DFT results

Ga2Cu2LaMg in P-3m1, No. 164
functional: r2SCAN+SOC
density of states within about 0.2 eV of the Fermi level: 0.536 states/eV per atom

AuFe2Zr3 in P4/mmm, No. 123, (1 0 1) surface, 8.9 Å thick
functional: DFT-HSE06
density of states within about 0.2 eV of the Fermi level: 0.639 states/eV per atom